Simulation summary

- tetragonal Al$_2$SnTe (space group I$\bar{4}$2d, No. 122): strained cells' stresses (r2SCAN+rVV10) longitudinal modulus, as AMSET was given it 83 GPa
- chalcopyrite MgSiAs$_2$ (space group I$\bar{4}$2d, No. 122): hybrid DFT (HSE06) net magnetic moment 0.00 μB/atom
- tetragonal SmTh$_3$Sn$_{12}$ (space group P4/mmm, No. 123): DFT (r2SCAN) ratio of the second-greatest to the greatest of the three principal plasma energies 1, share of sunlight that a flat surface absorbs 25 %, transmittance of daylight through a film 200 nm thick 0.00 %, plasmonic quality −ε1/ε2 at 555 nm 0.62, reflectance at 555 nm 68 %, contrast of the reflectance between polarisations at 555 nm 2 points
- Cd2SnO4 (space group Pbam): HSE06, on the structure from r2SCAN electronic permittivity in HSE06 4.36
- monoclinic Co(IO$_3$)$_2$ (space group P2$_1$, No. 4): r2SCAN+U (remark: without scattering by spins) lattice thermal conductivity along a at 300 K by the Boltzmann equation in r2SCAN+U 2.69 W/(m K), lattice thermal conductivity along b at 300 K by the Boltzmann equation in r2SCAN+U 1.53 W/(m K), lattice thermal conductivity along c at 300 K by the Boltzmann equation in r2SCAN+U 2.50 W/(m K), lattice thermal conductivity in its best direction at 300 K by the Boltzmann equation in r2SCAN+U 2.69 W/(m K), mean lattice thermal conductivity with one isotope of each element at 300 K by the Boltzmann equation in r2SCAN+U 2.24 W/(m K)
- triclinic Ca$_8$Fe$_5$Al$_3$O$_{20}$ (space group P1, No. 1): r2SCAN+U bulk modulus 144 GPa
- calcite-type FeBO$_3$: HSE06, on the structure from r2SCAN+U electronic permittivity 4.42
- orthorhombic Sr$_2$Cu$_3$O$_5$ (space group Cmmm, No. 65): DFT (r2SCAN) density 5.63 g/cm³, energy above competing phases 7 meV/atom, cohesive energy 4.65 eV/atom
- alpha-KNO$_3$: Boltzmann equation in r2SCAN+rVV10 mean width of the phonons, as a share of their frequency, at 300 K by the Boltzmann equation in r2SCAN 23.79 %
- MgCdSi2P4 (space group I-4): r2SCAN+rVV10 lattice thermal conductivity along a at 300 K by the Boltzmann equation in r2SCAN 13.99 W/(m K), lattice thermal conductivity along b at 300 K by the Boltzmann equation in r2SCAN 13.99 W/(m K), lattice thermal conductivity along c at 300 K by the Boltzmann equation in r2SCAN 12.42 W/(m K), free path beyond which half of the heat is carried at 300 K by the Boltzmann equation in r2SCAN 278.4 nm, mean lattice thermal conductivity with one isotope of each element at 300 K by the Boltzmann equation in r2SCAN 13.84 W/(m K), share of the heat-carrying phonons' scattering that is by four-phonon collisions at 300 K by the Boltzmann equation in r2SCAN 8.1 %
- monoclinic KCaBiCl$_6$ (space group P2$_1$, No. 4): hybrid DFT (HSE06) formation energy -1.78 eV/atom
- orthorhombic LiVN$_2$(011) surface (space group Pna2$_1$, No. 33): DFT (r2SCAN) surface energy 1.25 J/m2
- hexagonal Bi$_3$OTe$_3$(11$\bar{2}$1) surface (space group P6$_3$/m, No. 176): r2SCAN+rVV10 (remark: perhaps lowered by a distortion) surface energy 0.35 J/m2
- orthorhombic La$_2$CoSn$_4$ (space group Amm2, No. 38): DFT (r2SCAN) net magnetic moment 0.00 μB/atom
- hexagonal Co$_3$Ni (space group P6$_3$/mmc, No. 194): DFT (r2SCAN) mean ε2 of the transitions between bands from 800 to 2500 nm 33.9, mean absorption of a small sphere in water from 700 to 1350 nm 3.7 μm² per μm³, mean absorption of a small sphere in water from 400 to 700 nm 10.1 μm² per μm³
- tetragonal LaEuAlO$_4$ (space group I4mm, No. 107), temperature: 300: hybrid DFT (HSE06) (remark: without scattering by spins) lattice thermal conductivity in its best direction at 300 K by the Boltzmann equation in HSE06 9.54 W/(m K), mean lattice thermal conductivity with one isotope of each element at 300 K by the Boltzmann equation in HSE06 8.90 W/(m K), lattice thermal conductivity along a at 300 K by the Boltzmann equation in HSE06 9.54 W/(m K), lattice thermal conductivity along b at 300 K by the Boltzmann equation in HSE06 9.54 W/(m K), lattice thermal conductivity along c at 300 K by the Boltzmann equation in HSE06 7.60 W/(m K)
- triclinic Ba$_2$Zn$_7$F$_{18}$ (space group P$\bar{1}$, No. 2): DFT (r2SCAN) shear modulus 31 GPa, Young's modulus 83 GPa
- Sc3Ni2Zn3 (space group Cmcm): DFT (r2SCAN) formation energy -0.38 eV/atom
- orthorhombic Li$_5$ReN$_4$ (space group Pmmn, No. 59): r2SCANh theoretical band gap 4.04 eV
- rhombohedral Bi$_6$ZrO$_{12}$ (space group R$\bar{3}$, No. 148): r2SCAN+rVV10 volume 15.1 Å³/atom
- Ba2BiSb2 (space group Immm): Meep, on r2SCAN+rVV10 wire-grid extinction ratio at 365 nm 26.2 dB, wire-grid transmittance at 365 nm 65 %
- tetragonal RbLa$_2$Ag$_3$Te$_8$ (space group P4mm, No. 99): r2SCAN+rVV10 theoretical band gap 0.00 eV
- trigonal DyAl$_2$Ge$_2$(0001) surface (space group P$\bar{3}$m1, No. 164): DFT (r2SCAN) work function 4.13 eV
- orthorhombic Ga$_5$As$_3$Se$_3$ (space group Pmm2, No. 25): Boltzmann equation in the hybrid HSE06 share of the lattice thermal conductivity that is tunnelling between modes at 300 K by the Boltzmann equation in HSE06 1.00 %, ratio of the best direction's lattice thermal conductivity to the worst's at 300 K by the Boltzmann equation in HSE06 2.39, lattice thermal conductivity in its worst direction at 300 K by the Boltzmann equation in HSE06 6.03 W/(m K), mean width of the phonons, as a share of their frequency, at 300 K by the Boltzmann equation in HSE06 0.70 %, mean lattice thermal conductivity at 300 K by the Boltzmann equation in HSE06 9.78 W/(m K), mean lattice thermal conductivity in HSE06 at 300 K in grains of 20 nm 2.64 W/(m K)
- rhombohedral LaMg$_2$Ni$_9$(02$\bar{2}$1) surface (space group R$\bar{3}$m, No. 166): DFT (r2SCAN) surface energy 1.77 J/m2
- rhombohedral Ti$_2$WCo$_9$ (space group R3m, No. 160): revTPSS volume 11.0 Å³/atom
- monoclinic Sr$_3$Ta$_2$O$_8$(11$\bar{3}$) surface (space group C2/c, No. 15): DFT (r2SCAN) surface energy 0.66 J/m2
- orthorhombic LaSb$_3$O$_9$ (space group Cmcm, No. 63): QSGW least direct gap by QSGW 5.76 eV
- Bi3GaO6 (space group Cmc21): HSE06, of the electrons alone, at long wavelengths birefringence 0.106, refractive index 2.224
- K2BaSnTe4 (space group I-42m): hybrid DFT (HSE06) net magnetic moment 0.00 μB/atom
- orthorhombic Ta$_7$W$_5$ (space group Cmmm, No. 65): DFT (r2SCAN) volume 17.0 Å³/atom
- ecandrewsite (ZnTiO$_3$): Meep, on r2SCAN with the gap of HSE06 efficiency of a flat lens's zone at 532 nm 43 %